Computed values

formula; symmetry; system; functional; result; experiment
monoclinic Ir2VO7; P21/c, no. 14; -; r²SCAN+rVV10; ΔE_f -1.41 eV per atom; -
rhombohedral Co4Si7; R-3m, no. 166; -; r²SCAN; "G 99 GPa; E 257 GPa"; -
orthorhombic diantimony tetroxide; Pna21, no. 33; -; r²SCAN; bulk elastic modulus 106 GPa; bulk modulus = 143 GPa (α)
tetragonal CsV2As2; I4/mmm, no. 139; -; r²SCAN; ΔE_f -0.58 eV per atom; -
monoclinic W2Mo9MnC6; Cm, no. 8; -; r²SCAN; "maximum local magnetic moment 3.05 μ_B; saturation magnetisation μ_0M_s 0.00 T; Fermi-level spin polarization magnitude 0.00 %; E(lowest non-FM order) − E(FM) -6 meV per magnetic atom"; -
monoclinic Cu3NiO5; C2/c, no. 15; -; HSE06; calculated energy band gap 0.92 eV; -
CoPtIn; Cmcm; -; r²SCAN; cell volume per atom 16.7 Å³ per atom; -
monoclinic LaCu5Si; C2/m, no. 12; -; r²SCAN; ΔE_f -0.23 eV per atom; -
rhombohedral MnCo3Al3; R-3m, no. 166; -; r²SCAN; bulk elastic modulus 153 GPa; -
AgSi2As3; Cc; no spin; r²SCAN+rVV10; calculated smallest direct band-gap energy E_g,dir 0.30 eV; -
hexagonal FeCoP; P-62m, no. 189; -; OFR2; calculated energy band gap 0.00 eV; -
Bi2SnS5; C2/m; -; r²SCAN+rVV10; calculated smallest direct band-gap energy E_g,dir 1.45 eV; -
rhombohedral Ni2FeRuO6; R3, no. 146; (10-17) slab; r²SCAN+U; surface energy σ 1.34 J m⁻²; -
orthorhombic Co2MnO3; Cmc21, no. 36; -; r²SCAN+U; crystal density 4.94 g/cc; -
monoclinic Cu4FeAl3O8; P2/m, no. 10; -; r²SCAN+U; "maximum local magnetic moment 3.98 μ_B; saturation magnetisation μ_0M_s 0.00 T; E(lowest non-FM order) − E(FM) -1 meV per magnetic atom"; -
K2CaCdSb2; Pmc21; -; HSE06; calculated energy band gap 1.02 eV; -
monoclinic CuFeVO5; C2/c, no. 15; -; HSE06; calculated energy band gap 2.88 eV; -
trigonal ZnSnO; P3m1, no. 156; -; r²SCAN+rVV10; calculated energy band gap 0.00 eV; -
Y2Zr4O11; Cc; -; r²SCAN; ΔE_f -3.81 eV per atom; -
YTi15O24; R-3; -; r²SCAN+U; "G 69 GPa; E 184 GPa"; -
cubic VMnRuAl; F-43m, no. 216; -; r²SCAN; bulk elastic modulus 161 GPa; -
monoclinic Y8MnFe4Sc3O24; Cc, no. 9; -; r²SCAN; cell volume per atom 11.6 Å³ per atom; -
orthorhombic CrMnAlSi3; Amm2, no. 38; -; r²SCAN; "crystal density 5.15 g/cc; atomisation energy per atom 4.30 eV per atom"; -
Y3BO3N2; Pmmm; -; r²SCAN; bulk elastic modulus 120 GPa; -